WRu2Ni in P4/mmm was studied in MACE-MPA-0 (machine-learned potential), where its volume per atom equals 13.5 Å^3/atom.
Within hybrid DFT (HSE06), ordered SnSe0.5Te0.5 in Pmn21 is found to have a calculated band gap Eg of 0.79 eV.
Within DFT-PBEsol, CsTlZn2P2 in P-3m1 (remark: without LO-TO splitting) is found to have an ω_max(Γ) of 330 cm⁻¹.
Within DFT-PBEsol, Rb2KNbO4 in I-42m is found to have a lowest ω_opt(Γ) (< 0 if imaginary) of 61.07 cm⁻¹.
ordered Sr0.5Ca0.5PdAl2Si in C2 (under biaxial strain of +2.4% in the (100) plane) was studied in PET-OMat-S (machine-learned potential), where its volume per atom equals 19.8 Å^3/atom.
Within DFT-PBEsol, ordered Ta0.875Nb0.125 in Pmmm is found to have a volume per atom of 17.7 Å^3/atom.
Within r2SCAN+D3(BJ), C12H8AgN5O3 in C2 (external pressure of 2 GPa) is found to have a conduction-band effective mass of 1.99 m_0.
Within MACE-MPA-0+D3(BJ) (machine-learned potential), PtZr2S3Se3 in R3 is found to have a volume per atom of 22.5 Å^3/atom.
Ti4WCu3 in P4/mmm (under biaxial strain of -4.5% in the (100) plane) was studied in DFT-PBEsol, where its magnetization M equals 0.14 μ_B/atom.
Within optB88-vdW, Ru3Ga2B2 in Cmmm (in the unit cell of Ru3Al2B2) is found to have a D(E) averaged from about 0.2 eV below to about 0.2 eV above EF of 0.483 states/eV per atom.
Within DFT-PBEsol, HfPd6Ge6 in P6/mmm is found to have a D(E) averaged from about 0.4 eV below to about 0.4 eV above EF of 0.494 states/eV per atom.
Within DFT (r2SCAN), orthorhombic LaTiO3 in Pnma is found to have a D(E) averaged from about 0.4 eV below to about 0.4 eV above EF of 0.481 states/eV per atom.
double perovskite NaLa2TaO6 was studied in DFT (r2SCAN) (remark: doubtful), where its hole effective mass (harmonic mean over directions) equals 3.182 m_0.
Cr2Nb2C3 in C2/m was studied in DFT-PBEsol, where its calculated band gap Eg equals 0.00 eV.
Within DFT (r2SCAN), Ru2Hf2C3 in C2/m (under uniaxial strain of +2.25% in the [001] direction) is found to have a volume per atom of 12.5 Å^3/atom.
KNbO3 in Pm-3m was studied in hybrid DFT (HSE06), where its calculated smallest direct gap equals 3.581 eV.
C4H9PO4S in Pc ([001] axis strained by +3%, remaining dimensions unchanged) was studied in rVV10 (remark: doubtful), where its conduction-band effective mass equals 3.68 m_0.
Within DFT (r2SCAN), CsVAs2O7 in C2 (+3% biaxial strain in the (010) plane) is found to have a max. atomic spin moment ms of 1.856 μB, a strain-induced change in total energy of 5.847 meV atom⁻¹ and an avg. in-plane stress (+ = tension) of 1.815 GPa.
Within mBEEF, IrCoCu2Al6 in P3m1 (remark: doubtful: it includes the strain energy of another functional's geometry) is found to have an E_form of -0.56 eV atom⁻¹.
TaPtSe3Te in Cm (under biaxial strain of +2% in the (100) plane) was studied in r2SCAN+D3(BJ), where its lattice constant a equals 13.81 Å, its b-axis length equals 3.714 Å, its lattice constant c equals 6.280 Å, its theoretical density equals 8.536 g cm⁻³, its mean nearest-neighbour distance equals 2.549 Å and its shortest Ta–X distance (X in the first shell) equals 2.448 Å.
Within PET-MAD-S 1.6+D3(BJ) (machine-learned potential), bcc Ar in Im-3m is found to have a volume per atom of 39.7 Å^3/atom.
CuFeS2 in P-4m2 (on the lattice of CuAlS2) was studied in DFT-PBEsol, where its D(E) averaged from about 0.2 eV below to about 0.2 eV above EF equals 1.129 states/eV per atom, its Fermi-surface average of vF equals 2.069 10⁵ m/s, its spin polarisation near the Fermi level equals -38.77 % and its max. atomic spin moment ms equals 2.855 μB. Experiment gives unstrained CuFeS2 (I-42d) an ordered moment of 3.85 μB (for Fe).
Within DFT-PBEsol, Mg6Zr3Sc5 in Amm2 (Amm2 configuration, 50% heteroatomic pairs) is found to have a volume per atom of 22.6 Å^3/atom.
Within PET-OMAD-S (machine-learned potential), Lu3In3Se2S4 in P1 is found to have a volume per atom of 24.3 Å^3/atom.
Within CAM-B3LYP, MgCu2In2S5 in P1 (chemically ordered, P1) is found to have a calculated band gap Eg of 3.91 eV.
Within HISS, MnPt2Co3 in C2/m (+1.5% uniaxial strain along [010], other dimensions held) is found to have a calculated band gap Eg of 0.00 eV.
MnAuLi in I4mm (parallel spin alignment) was studied in BLYP, where its magnetization M equals 1.33 μ_B/atom.
CH7P7O4 in Pc (at 1.5 GPa) was studied in rVV10, where its volume per atom equals 13.5 Å^3/atom.
Within PET-MAD-S 1.6 (machine-learned potential), AgCuHgGeS4 in I-4 (under uniaxial strain of -1% in the [100] direction) is found to have a strain-induced change in total energy of 0.163 meV atom⁻¹ and a uniaxial stress (+ tensile, − compressive) of -0.283 GPa.
Within DFT-PBEsol, NaBiSn2O6 in Cmm2 is found to have a lattice constant a of 8.081 Å, a b-axis length of 8.118 Å, a lattice constant c of 4.080 Å, a theoretical density of 7.016 g cm⁻³ and a mean nearest-neighbour distance of 2.086 Å.
Within DFT (r2SCAN), Ti3CoPd2Ge3 in Amm2 (under biaxial strain of -0.5% in the (001) plane) is found to have a calculated band gap Eg of 0.00 eV.
Within DFT (r2SCAN), Sr2Ni4Si3 in I-4m2 is found to have an E_form of -0.34 eV atom⁻¹.